Ru solute at the Cu Σ5(310)[001] STGB (fcc), solute concentration per unit boundary area: 1.24 nm⁻²
functional: DFT (r2SCAN)
remark: this method missed its lab check
segregation energy from its most stable site in bulk Cu (negative if bound) (most stable site): -0.28 eV